bare Ru(0001) versus amorphous SiO2 with 4.1 OH per nm², initial uptake of bis(N,N'-diisopropylacetamidinato)cobalt with no inhibitor, precursor at 10 Pa; transition-state theory on rev-vdW-DF2//r²SCAN+rVV10 (no better than guessing on published processes) (remark: this method missed its lab check on sticking probabilities; first steps on ideal surfaces, not a film's selectivity; one patch of a glass that a learned potential made; the slab has a lower form; this approach missed its lab check on selectivity; uptake on Ru(0001) may be too high; uptake on SiO2 is rough); log10 of the relative uptake rate on Ru(0001) versus SiO2 at 150 °C 3.9; log10 of the relative uptake rate on Ru(0001) versus SiO2 at 250 °C 5.4; log10 of the relative uptake rate on Ru(0001) versus SiO2 at 350 °C 6.4
a-SiO2 (4.1 OH/nm²), reaction Ru(PhEt)(Et-chd) → Ru(PhEt)* + Et-chd (Ru(PhEt)(Et-chd) = (1-ethyl-1,4-cyclohexadiene)(ethylbenzene)ruthenium) at a full inhibitor layer of (dimethylamino)trimethylsilane (bound by SiMe3(NMe2) + H* → SiC3H9* + C2H7N; 2.8 per nm²), less one molecule per cell,, lateral cell area 1.45 nm², under 10 Pa of gas; transition-state theory on rev-vdW-DF2//r²SCAN+rVV10 (remark: not checked against measurements; a spectator ligand has slipped on or left its metal; from a constrained structure, not a true saddle; one patch of a glass that a learned potential made; the constraint may raise the top; the slab has a lower form; the true top may be higher; with estimated vibrations); log10 of the net turnover frequency in s⁻¹ at 150 °C, neglecting competing reactions -28.3; log10 of the net turnover frequency in s⁻¹ at 250 °C, neglecting competing reactions -23.3; log10 of the net turnover frequency in s⁻¹ at 350 °C, neglecting competing reactions -19.9
pristine (100) surface of TiN, reaction Mo(CO)6 → Mo(CO)5* + CO* at a full inhibitor layer of pyridine (bound by pyridine → C5H4N* + ½ H2; 4.5 per nm²), surface cell area 1.78 nm²; rev-vdW-DF2//r²SCAN+rVV10 (remark: not checked against measurements; from a constrained structure, not a true saddle; the inhibitors move aside, over an unknown barrier); ΔE‡ relative to the separated reactants 4.17 eV; ETS(inhibited) − ETS(uninhibited), each at its best site 4.74 eV
amorphous MoO3 with 4.1 OH per nm² (a model of molybdenum's native oxide), bis(ethylcyclopentadienyl)ruthenium adsorbed on a full inhibitor layer of pyridine (bound by pyridine → C5H4N* + H*; 2.0 per nm²), 1.46 nm² cell; r²SCAN+rVV10 (remark: not checked against measurements; a structure isn't fully relaxed; one patch of a glass that a learned potential made); adsorption energy of the intact molecule, negative when bound -0.98 eV